DFT results

compound & method & remark & effective metal work function [eV] \\
\hline
crystalline Ru3Cu on amorphous HfSiO4 with 7 O/nm² between them & r²SCAN & a learned potential made the glass; this method failed its lab check & 5.935 \\
Zn3Si/a-ZrO2 interface & r²SCAN & a learned potential made the glass; this method failed a lab check: effective work function on HfO₂ & 3.942 \\
crystalline IrZn/a-ZrO2 interface, interfacial oxygen 4.5 nm⁻² & r²SCAN & a learned potential made the glass; this method failed its lab check & 5.210 \\
crystalline Zr3TaN4/a-Al2O3 interface, interfacial oxygen 4.5 nm⁻² & r²SCAN & a learned potential made the glass; this method failed its lab check & 4.484 \\
CuGa/a-HfSiO4 interface & r²SCAN & a learned potential made the glass; this method failed a lab check: effective work function on HfO₂ & 4.241 \\
crystalline TaZr/a-HfO2 interface, interfacial oxygen 7 nm⁻² & r²SCAN & a learned potential made the glass; this method failed its lab check & 3.538 \\
Cd3Zn/a-Al2O3 interface & r²SCAN & a learned potential made the glass; this method failed a lab check: effective work function on HfO₂ & 3.729 \\